PdYMgSi2 (F222) by vdW-DF3-opt2 -> cell volume per atom 17.7 Å3/atom
NbTl2FrSe4 (I-42m) by PET-MAD-S 1.6 (machine-learned potential) -> cell volume per atom 35.5 Å3/atom